formula  space group  system  method  remark  result
Ru atom inserted into amorphous TiO$_2$  -  mean over cells' lowest sites  DD-PBE0 on r²SCAN geometries  not checked against measurements; a learned potential made the glass  (4+/3+) level relative to the valence band maximum 2.16 eV; (3+/2+) level relative to the valence band maximum 2.68 eV
intralayer W interstitial in freestanding monolayer 2H-WSe$_2$ under 2% biaxial compressive strain  -  -  dielectric-dependent range-separated hybrid r²SCAN  the same atoms are lower as another defect; such values missed their lab check  (-/2-) level relative to the valence band maximum 2.82 eV; (-/2-) level's depth below the conduction band minimum -0.16 eV; charge-state transition energy E(-1/-2) on the absolute vacuum scale -2.88 eV
cubic Y$_2$O$_3$  Ia$\bar{3}$  Si$_{i}$ defect  DD-RSH-CAM  a lower state may be missing; a charge may not be stable; the host's gap may be too wide; this method missed its lab check  (4+/3+) level relative to the valence band maximum 4.85 eV; (4+/3+) level's depth below the conduction band minimum 2.23 eV; (3+/2+) level relative to the valence band maximum 4.90 eV; (3+/2+) level's depth below the conduction band minimum 2.18 eV
HfO2  Pca21  C on O's site next to C on O's site, in its lowest form at each charge  r2SCAN  not checked against measurements  (+/0) level relative to the valence band maximum 2.70 eV; pressure coefficient of the energy separation from the VBM up to the (+1/0) level -3 meV/GPa; d(E$_C$ − E$_T$)/dp, +1/0 level 15 meV/GPa
monoclinic O3 W1  P2$_1$/c  F$_{O}$ defect, on the 4e site with 2 W neighbours at a mean 1.91 Å  DD-RSH-CAM  a less sure level; this method missed its lab check  (+/0) level relative to the valence band maximum 3.34 eV; (+/0) level's depth below the conduction band minimum 0.53 eV
C  Fd-3m  interstitial Pt  HSE06  a lower state may be missing; spin-orbit coupling matters here, and is left out; less sure for a partly filled d or f shell; the host's gap may be too narrow; not converged with the cell's size; this method missed its lab check  (2+/+) level relative to the valence band maximum 0.52 eV; (2+/+) level's depth below the conduction band minimum 4.77 eV; (+/0) level relative to the valence band maximum 1.88 eV; (+/0) level's depth below the conduction band minimum 3.42 eV; (0/-) level relative to the valence band maximum 2.93 eV; (0/-) level's depth below the conduction band minimum 2.36 eV
beta-Si3N4  P63/m  interstitial Fe, net spin 2 μB at charge 0 and 3 μB at charge -1, in a metastable form at charge 0  DD-r²SCAN  a lower electronic state was found  (0/-) level relative to the valence band maximum 3.27 eV; (0/-) level's depth below the conduction band minimum 3.68 eV
4H-SiC  P6$_3$mc  Au$_{i}$ defect  HSE06  a lower state may be missing; spin-orbit coupling matters here, and is left out; less sure for a partly filled d or f shell; the host's gap may be too narrow; this method missed its lab check  (+/-) level relative to the valence band maximum 2.28 eV; (+/-) level's depth below the conduction band minimum 0.86 eV
fluorite CaF$_2$  -  O$_{i}$ defect  DD-RSH-CAM  a lower state may be missing; the guest may have taken a host atom's site; the host's gap may be too wide; this method missed its lab check  (0/-) level relative to the valence band maximum 6.96 eV; (0/-) level's depth below the conduction band minimum 6.39 eV; (-/2-) level relative to the valence band maximum 8.12 eV; (-/2-) level's depth below the conduction band minimum 5.22 eV
monoclinic ordered Hf$_{0.5}$Zr$_{0.5}$O$_2$  P2$_1$  C$_{Hf}$ defect, an ordered alloy  r²SCAN with HSE06 band edges  the carriers may be the host's own; a charge may not be stable; the host's gap may be too narrow; the carriers probably lie mostly on the host's atoms  (4+/3+) level relative to the valence band maximum 0.49 eV; (4+/3+) level's depth below the conduction band minimum 5.22 eV
in-layer Ti interstitial defect in free-standing ML 1T-HfS$_2$  -  -  rev-vdW-DF2  a carrier spreads over the cell; the same atoms are lower as another defect; such values missed their lab check  (+/0) level relative to the valence band maximum 1.02 eV; (+/0) level's depth below the conduction band minimum 0.20 eV; charge-state transition energy E(+1/0) on the absolute vacuum scale -5.50 eV
rhombohedral Sb$_2$Te$_3$  R$\bar{3}$m  Ge$_{Sb}$ defect  r²SCAN+rVV10 with HSE06 band edges + a hydrogenic model with r²SCAN's band mass  an unsure finite-size correction; spin-orbit coupling matters here, and is left out; this method missed its lab check  (0/-) level relative to the valence band maximum 0.00 eV; (0/-) level's depth below the conduction band minimum 0.43 eV
Se-site C in free-standing 1T-HfSe$_2$ single layer  -  -  r²SCAN+rVV10 with spin–orbit coupling  depends on the cell's size; a carrier spreads over the cell; such values missed their lab check  (+/0) level relative to the valence band maximum -0.83 eV; (+/0) level's depth below the conduction band minimum 1.61 eV; charge-state transition energy E(+1/0) on the absolute vacuum scale -6.54 eV; (0/2-) level relative to the valence band maximum 0.33 eV; (0/2-) level's depth below the conduction band minimum 0.45 eV; charge-state transition energy E(0/-2) on the absolute vacuum scale -5.39 eV
diamond cubic Si  Fd$\bar{3}$m  (Va$_{Si}$–F$_{i}$) defect complex, in its lowest form at each charge  HSE06  the spin is unsure  (0/-) level relative to the valence band maximum 0.95 eV; pressure coefficient of the energy separation from the VBM up to the (0/-1) level 26 meV/GPa; d(E$_C$ − E$_T$)/dp, 0/-1 level -44 meV/GPa
P_S in free-standing monolayer Janus 2H-WSSe  -  -  r²SCAN+rVV10  such values missed their lab check  (0/-) level relative to the valence band maximum 0.65 eV; (0/-) level's depth below the conduction band minimum 1.20 eV; charge-state transition energy E(0/-1) on the absolute vacuum scale -5.02 eV
C-type Dy$_2$O$_3$  -  Ti$_{Dy}$ defect, on the 8a site with 6 O neighbours at a mean 2.28 Å  r²SCAN with HSE06 band edges  less sure for a partly filled d or f shell; the host's gap may be too narrow; this method missed its lab check  (+/0) level relative to the valence band maximum 3.95 eV; (+/0) level's depth below the conduction band minimum 1.50 eV; (0/-) level relative to the valence band maximum 5.24 eV; (0/-) level's depth below the conduction band minimum 0.21 eV
tetragonal O2 Zr1  P4$_2$/nmc  Sr$_{Zr}$ defect  r²SCAN with HSE06 band edges  the host's gap may be too narrow; the carriers probably lie mostly on the host's atoms  (0/2-) level relative to the valence band maximum 1.46 eV; (0/2-) level's depth below the conduction band minimum 4.25 eV
monoclinic B4 C1  Cm  Al$_{i}$ defect  HSE06  a lower state may be missing; the host's gap may be too narrow; this method missed its lab check  (3+/+) level relative to the valence band maximum 1.64 eV; (3+/+) level's depth below the conduction band minimum 2.15 eV; (+/-) level relative to the valence band maximum 2.55 eV; (+/-) level's depth below the conduction band minimum 1.25 eV; (-/2-) level relative to the valence band maximum 3.32 eV; (-/2-) level's depth below the conduction band minimum 0.48 eV
interstitial Ga impurity in hydrogenated silicon nitride dielectric (amorphous SiN:H, [H] = 20 at.%)  -  mean over cells' lowest sites  PBEsol on r²SCAN geometries  not checked against measurements; the glass is a bond-switching model; the guest binds to a flaw of the glass in some cells  (3+/+) level relative to the valence band maximum 0.21 eV; (+/0) level relative to the valence band maximum 2.38 eV
isolated oxygen adatom on an unsupported 2H-MoSe$_2$ monolayer  -  -  dielectric-dependent range-separated hybrid r²SCAN  the defect holds the carrier little better than the perfect sheet does; the same atoms are lower as another defect; a charge is only barely stable; such values missed their lab check  (0/-) level relative to the valence band maximum 2.41 eV; (0/-) level's depth below the conduction band minimum 0.02 eV; charge-state transition energy E(0/-1) on the absolute vacuum scale -3.57 eV
hawleyite (CdS)  -  F$_{i}$ defect  DD-RSH-CAM  a lower state may be missing; this method missed its lab check  (+/-) level relative to the valence band maximum 0.86 eV; (+/-) level's depth below the conduction band minimum 1.82 eV
rhombohedral YOF  R-3m  P on F's site  DD-RSH-CAM  a charge may not be stable; the host's gap may be too wide  (0/-) level relative to the valence band maximum 5.32 eV; (0/-) level's depth below the conduction band minimum 3.20 eV; (-/2-) level relative to the valence band maximum 5.38 eV; (-/2-) level's depth below the conduction band minimum 3.14 eV
wurtzite BeO  P63mc  interstitial B  DD-RSH-CAM  a lower state may be missing; the host's gap may be too wide; this method missed its lab check  (+/0) level relative to the valence band maximum 6.80 eV; (+/0) level's depth below the conduction band minimum 4.88 eV; (0/-) level relative to the valence band maximum 8.13 eV; (0/-) level's depth below the conduction band minimum 3.55 eV; (-/3-) level relative to the valence band maximum 8.88 eV; (-/3-) level's depth below the conduction band minimum 2.80 eV
B-Ta2O5  C2/c  interstitial N  G0W0 from r²SCAN + r²SCAN relaxation energies  a lower state may be missing; the host's gap is unsure; not converged with the cell's size; not checked against measurements  (0/-) level relative to the valence band maximum 2.86 eV
tetragonal Hf1 O4 Si1  I4$_1$/amd  Si$_{Hf}$ defect, in its lowest form at each charge  DD-r²SCAN  not checked against measurements  (-/2-) level relative to the valence band maximum 6.57 eV; pressure coefficient of the energy separation from the VBM up to the (-1/-2) level 50 meV/GPa; d(E$_C$ − E$_T$)/dp, -1/-2 level -25 meV/GPa
Ta on Mo's site beside a vacancy of S in free-standing monolayer 2H-MoS2  -  -  rev-vdW-DF2  such values missed their lab check  (+/0) level relative to the valence band maximum -0.29 eV; (+/0) level's depth below the conduction band minimum 2.02 eV; charge-state transition energy E(+1/0) on the absolute vacuum scale -6.45 eV; (0/-) level relative to the valence band maximum 0.54 eV; (0/-) level's depth below the conduction band minimum 1.18 eV; charge-state transition energy E(0/-1) on the absolute vacuum scale -5.62 eV
monoclinic Ga1 In1 O4 Zn1  P2/m  Rh$_{Ga}$ defect, with its cations ordered, net spin 2 μB at charge 0 and 1 μB at charge -1  HSE06  -  (0/-) level relative to the valence band maximum 2.94 eV; (0/-) level's depth below the conduction band minimum 0.08 eV
orthorhombic As1 Ge1 Se1  Pnna  N$_{i}$ defect  G0W0 from r²SCAN + r²SCAN+rVV10 relaxation energies  a lower state may be missing; not converged with the cell's size; not checked against measurements  (+/0) level relative to the valence band maximum 0.78 eV; (0/-) level relative to the valence band maximum 1.62 eV
anatase TiO$_2$  -  Ni$_{i}$ defect  DD-RSH-CAM  a lower state may be missing; less sure for a partly filled d or f shell; this method missed its lab check  (4+/2+) level relative to the valence band maximum 1.37 eV; (4+/2+) level's depth below the conduction band minimum 3.29 eV
Ti_P in free-standing monolayer phosphorene  -  -  dielectric-dependent range-separated hybrid r²SCAN  a charge is only barely stable; such values missed their lab check  (+/0) level relative to the valence band maximum 0.06 eV; (+/0) level's depth below the conduction band minimum 2.09 eV; charge-state transition energy E(+1/0) on the absolute vacuum scale -5.70 eV
isolated hydrogen adatom on an unsupported 2H-MoTe$_2$ monolayer  -  -  r²SCAN+rVV10 with spin–orbit coupling  the same atoms are lower as another defect; such values missed their lab check  (+/0) level relative to the valence band maximum 0.62 eV; (+/0) level's depth below the conduction band minimum 0.42 eV; charge-state transition energy E(+1/0) on the absolute vacuum scale -4.33 eV; (0/-) level relative to the valence band maximum 1.06 eV; (0/-) level's depth below the conduction band minimum -0.03 eV; charge-state transition energy E(0/-1) on the absolute vacuum scale -3.88 eV
α-Al$_2$O$_3$  R$\bar{3}$c  Os$_{Al}$ defect, net spin 2 μB at charge +1 and 1 μB at charge 0  DD-r²SCAN  -  (+/0) level relative to the valence band maximum 4.50 eV; (+/0) level's depth below the conduction band minimum 5.65 eV